## tetragonal SnCuO2 in P4mm, No. 99, magnesium substitutional on copper, 1 in 8
PBE+D3(BJ) results
remark: doubtful
density of states within about 0.4 eV of the Fermi level: 0.339 states/eV per atom

## (110) tetragonal Mg2CdO3 surface in I4/mmm, No. 139, 4.4 Å film
PBEsol results
mean distance to the nearest neighbour: 2.113 Å
distance between the film's outermost nuclei: 2.457 Å
shortest distance between two atoms: 2.061 Å

## rhombohedral Ga4PbSi in R3m, No. 160, magnesium substitutional on lead, 1 in 4
AM05 results
remark: doubtful: it includes the strain energy of another functional's geometry
substitution energy: -0.3 eV

## monoclinic InAlS3 in Cm, No. 8, atomically thin sheet, 2 layers
HSE06 results
remark: doubtful
ionization energy: 7.1 eV

## (111) cubic Sr2CoH6 surface in Fm-3m, No. 225, 8.6 Å film
PBEsol results
remark: doubtful: it includes the strain energy of another functional's geometry
surface energy: 0.6 J/m2

## triclinic GaAlO3 in P-1, No. 2, cadmium substitutional on aluminum, 1 in 6
PBE+D3(BJ) results
net spin moment of the cell: 0.999 μB
largest spin moment on one atom: 0.083 μB

## Al4PSbAs2 in I-4, neutral Sb-on-P antisite, 32-atom cell, from the pure elements
MS2 results
remark: doubtful: it includes the strain energy of another functional's geometry
defect formation energy: 1.2 eV

## orthorhombic Sr3Sn2O7 in Cmcm, No. 63, niobium substitutional on tin, 1 in 4
BLYP results
calculated widest gap near the Fermi level: 1.783 eV
calculated gap between filled and empty levels: 0.000 eV

## (110) cubic TiNiSi surface in F-43m, No. 216, 9.9 Å film
r2SCAN results
remark: doubtful: the gap is so narrow that the bands may be crossed or inverted
calculated smallest direct gap: 0.266 eV

## trigonal HfZrTiN3 in P3m1, No. 156
AM05 results
density of states within about 0.4 eV of the Fermi level: 0.362 states/eV per atom

## YMnAl in P4/nmm, (100) surface, 10.5 Å film
r2SCAN results
remark: doubtful: it includes the strain energy of another functional's geometry
surface energy: 1.4 J/m2

## monoclinic Ga2Al2SnO8 in C2/m, No. 12
MACE-MPA-0 (machine-learned potential) results
energy of formation: -2.4 eV/atom

## (100) orthorhombic TiSi surface in Cmmm, No. 65, 10.9 Å film
revPBE results
work function: 3.8 eV

## (010) monoclinic In3AuSn surface in Cm, No. 8, 3.5 Å film
WC results
calculated band gap: 0.0 eV

## alpha-SnO in P4/nmm, No. 129, atomically thin sheet, 4 layers
LDA results
cleavage energy: 0.5 J/m2

## monoclinic In4SnGeSi2O14 in Cm, No. 8
LDA results
energy of formation: -2.2 eV/atom

## Ti2TaNbC4 in P2/m, neutral Nb vacancy, 32-atom cell, from the pure elements
AM05 results
remark: doubtful: it includes the strain energy of another functional's geometry
defect formation energy: 6.8 eV

## monoclinic GeSi5P7N in Pm, No. 6
PET-OMat-S (machine-learned potential) results
remark: doubtful: the cell and its end members may not have kept one structure
energy of mixing from GeSi5N8 and GeSi5P8 in the Pm structure: -109.9 meV/atom

## tetragonal CdFeO2 in I4_122, No. 98
r2SCAN results
net moment: 1.0 μB/atom

## (100) o-HfO2 surface in Pca2_1, No. 29, 10.4 Å film
PBE results
calculated band gap: 4.2 eV
observed: bulk HfO2 (amorphous): band gap 5.7 eV (electron energy loss spectroscopy)

## W2Mo2Se3Te5 in P3m1, neutral Te vacancy (site 5 of 5), 36-atom cell, from the pure elements
PBE results
remark: doubtful: it includes the strain energy of another functional's geometry
defect formation energy: 1.9 eV

## TaTeF2 in P4/mmm, neutral F vacancy, 32-atom cell, from the pure elements
PBEsol results
defect formation energy: 4.5 eV

## KNbCl6 in P21, Hf substituting for Nb, 1 in 4
PBE+D3(BJ) results
lattice constant a: 6.809 Å
lattice constant b: 10.10 Å
lattice constant c: 6.809 Å
mean distance from the doped site to its 6 nearest neighbours: 2.444 Å
change in volume per atom: 0.909 %

## orthorhombic WGeSi in Amm2, No. 38, manganese substitutional on tungsten (site 2 of 3), 8.33% Mn
PBE results
density of states within about 0.4 eV of the Fermi level: 0.230 states/eV per atom
spin polarisation near the Fermi level: 9.96 %
net spin moment of the cell: 0.792 μB
largest spin moment on one atom: 0.924 μB

## tetragonal ZrO2 in P4_2/nmc, No. 137
PBE results
mean electron mass: 0.82 m_e

## orthorhombic KAuS in Cmcm, No. 63, neutral gold self-interstitial, 24-atom cell
r2SCAN results
largest shift of a host atom: 0.599 Å

## rock-salt LiH, palladium substitutional on lithium, 1 in 27
PBEsol results
lattice constant a: 3.993 Å
change in volume per atom: 0.877 %

## rhombohedral MgZnSi2O6 in R3, No. 146, gallium substitutional on silicon (site 2 of 2), 25% Ga
PBE+D3(BJ) results
remark: doubtful
net spin moment of the cell: 0.999 μB
largest spin moment on one atom: 0.104 μB

## (10-10) rhombohedral Pb5Sb surface in R32, No. 155, 5.2 Å film
PBEsol results
remark: doubtful
density of states within about 0.2 eV of the Fermi level: 0.482 states/eV per atom

## cubic Na3CaYSe4 in P-43m, No. 215, neutral calcium antisite on the yttrium site, 36-atom cell
HSE06 results
calculated widest gap near the Fermi level: 3.189 eV
calculated gap between filled and empty levels: 0.062 eV
net spin moment of the cell: 1 μB
largest spin moment on one atom: 0.096 μB

## trigonal InGaSeTe in P3m1, No. 156, atomically thin sheet, 2 layers
LDA results
remark: doubtful
electron affinity: 4.8 eV

## monoclinic MoGeSi in C2/m, No. 12
MACE-MPA-0 (machine-learned potential) results
remark: without LO-TO splitting
top optical phonon: 369 cm-1